{"formula": "surface reaction NbF5(a) → NbF4(a) + F(a) on the Si termination of NbSi2(10-12) in the presence of 13.7 preadsorbed Si atoms per nm²", "case": "1.53 nm² surface supercell", "xc": "rev-vdW-DF2", "remark": "the layer has a lower arrangement that the search missed", "Nb-F distance in the transition state (breaking bond) [Å]": 2.85, "magnitude of the transition state's imaginary frequency (rigid slab) [cm-1]": 30, "net Bader charge on the adsorbate in the transition state [e]": -0.76, "zero-point correction to the forward barrier [eV]": -0.01}